Computed values

ωB97X-D3(BJ) predicts that the gas-phase reaction Hf(N(CH3)2)3Cp + Si(NH2)4 → Hf(N(CH3)2)2(NH2)Cp + Si(NH2)3(N(CH3)2) (second reactant: a molecular model of an amino group; surface modeled: silicon nitride) has an entropy change of the reaction at 298 K and 1 bar of 16.0 J/(mol K) and a change in zero-point energy on reaction of -0.8 kJ mol⁻¹.
ωB97X-D3(BJ) predicts that gas-phase abstraction from RhH(CO)4 by atomic bromine to form Rh(CO)4 and HBr has an entropy change of the reaction at 298 K and 1 bar of 29.5 J/(mol K) and a change in zero-point energy on reaction of -8.0 kJ mol⁻¹.